We ran r²SCAN on a neutral bismuth vacancy defect in NaBiS2 [#43] (bismuth chemical potential at its upper limit) and found that its formation energy is 3.28 eV.